DFT results

formula	symmetry	system	theory	result
ZrO2	P42/nmc	(100) surface, 5.4 Å film	PBE	mean NN distance 2.063 Å; distance between the top and bottom atomic planes of the slab 4.009 Å; minimum atomic pair distance r_min 2.022 Å
NaFeAs	P4/nmm	(100) surface, 7.9 Å film	PBE	mean NN distance 2.524 Å; distance between the top and bottom atomic planes of the slab 6.785 Å; minimum atomic pair distance r_min 2.311 Å
Na₂SeO (110) surface	P4/mmm	slab thickness = 8.2 Å	PBE	mean NN distance 2.471 Å; distance between the top and bottom atomic planes of the slab 6.439 Å; minimum atomic pair distance r_min 2.404 Å
bcc Fe	Im-3m	(110) surface, 11.8 Å film	PBEsol	mean NN distance 2.403 Å; distance between the top and bottom atomic planes of the slab 9.832 Å; minimum atomic pair distance r_min 2.401 Å
CdSnAs₂ (cadmium tin arsenide)	R-3m	(11-20) surface, slab thickness = 4.0 Å	PBEsol	mean NN distance 2.521 Å; distance between the top and bottom atomic planes of the slab 3.408 Å; minimum atomic pair distance r_min 2.483 Å
SnSiO₄ (010) surface	P2₁/c	slab thickness = 4.6 Å	PBEsol	mean NN distance 1.767 Å; distance between the top and bottom atomic planes of the slab 4.190 Å; minimum atomic pair distance r_min 1.696 Å
HfVO4	Cmmm	(010) surface, 13.3 Å film	PBE	mean NN distance 1.940 Å; distance between the top and bottom atomic planes of the slab 12.51 Å; minimum atomic pair distance r_min 1.829 Å
L10 AuCu (110) surface	P4/mmm	slab thickness = 6.0 Å	PBEsol	mean NN distance 2.643 Å; distance between the top and bottom atomic planes of the slab 4.005 Å; minimum atomic pair distance r_min 2.619 Å
rock-salt titanium carbide (110) surface	-	slab thickness = 9.2 Å	PBE	mean NN distance 2.085 Å; distance between the top and bottom atomic planes of the slab 7.598 Å; minimum atomic pair distance r_min 2.026 Å
WMoGeSi₃ (010) surface	Amm2	slab thickness = 4.6 Å	PBEsol	mean NN distance 2.529 Å; distance between the top and bottom atomic planes of the slab 2.901 Å; minimum atomic pair distance r_min 2.497 Å
LiAuSn₂ (10-10) surface	P-3m1	slab thickness = 11.2 Å	LDA	mean NN distance 2.642 Å; distance between the top and bottom atomic planes of the slab 8.967 Å; minimum atomic pair distance r_min 2.579 Å
AlGaN₂ (11-20) surface	P3m1	slab thickness = 9.4 Å	PBEsol	mean NN distance 1.864 Å; distance between the top and bottom atomic planes of the slab 7.979 Å; minimum atomic pair distance r_min 1.797 Å
orthorhombic zinc germanium nitride (100) surface	Pna2₁	slab thickness = 13.6 Å	PBEsol	mean NN distance 1.861 Å; distance between the top and bottom atomic planes of the slab 12.07 Å; minimum atomic pair distance r_min 1.755 Å
IrCu (11-20) surface	P-6m2	slab thickness = 8.0 Å	PBEsol	mean NN distance 2.525 Å; distance between the top and bottom atomic planes of the slab 6.414 Å; minimum atomic pair distance r_min 2.510 Å
Cu2Sb-type manganese aluminum germanide (100) surface	P4/nmm	slab thickness = 5.8 Å	PBEsol	mean NN distance 2.483 Å; distance between the top and bottom atomic planes of the slab 4.143 Å; minimum atomic pair distance r_min 2.438 Å
HfSn₂S₃Se₃	-	2D sheet	PBEsol	mean NN distance 2.597 Å; vertical distance between the top and bottom atoms 3.172 Å; lattice parameter a 3.702 Å; b-axis length 19.37 Å; average distance d_avg from Sn to the 6 nearest atoms 2.657 Å; average distance d_avg from Hf to the 6 nearest atoms 2.579 Å
VP (vanadium phosphide)	-	slab model of the (10-10) surface, ≈8 Å thick, P → Se substitution at the outermost P sites	PBEsol	mean NN distance 2.339 Å; vertical distance between the top and bottom atoms 7.647 Å; d_NN between a substituted site and the rest of the film 2.515 Å
Ga₄TeSe₃	P2/m	2D sheet, 2-layer slab	PBE+D3(BJ)	mean NN distance 2.490 Å; vertical distance between the top and bottom atoms 13.08 Å; mean interlayer distance 8.246 Å
rock-salt LaAs	Fm-3m	(110) surface, 6.6 Å film	PBE	mean NN distance 3.039 Å; distance between the top and bottom atomic planes of the slab 4.329 Å; minimum atomic pair distance r_min 2.999 Å
1T-platinum disulfide	-	2D sheet, 1 monolayer	rev-vdW-DF2	mean NN distance 2.397 Å; vertical distance between the top and bottom atoms 2.496 Å; lattice parameter a 3.544 Å
AlAs (aluminum arsenide)	-	slab model of the (110) surface, ≈12 Å thick, As → Sb substitution at the outermost As sites	r2SCAN	mean NN distance 2.463 Å; vertical distance between the top and bottom atoms 11.07 Å; d_NN between a substituted site and the rest of the film 2.581 Å
MnCoSi	Pnma	(001) surface, 6.8 Å film	PBEsol	mean NN distance 2.297 Å; distance between the top and bottom atomic planes of the slab 5.524 Å; minimum atomic pair distance r_min 2.223 Å
CoNi₃B₂ (110) surface	Fmm2	slab thickness = 5.4 Å	PBE	mean NN distance 2.035 Å; distance between the top and bottom atomic planes of the slab 4.658 Å; minimum atomic pair distance r_min 2.002 Å
Zr₂Ag (001) surface	I4/mmm	slab thickness = 12.1 Å	PBE	mean NN distance 3.010 Å; distance between the top and bottom atomic planes of the slab 9.840 Å; minimum atomic pair distance r_min 3.002 Å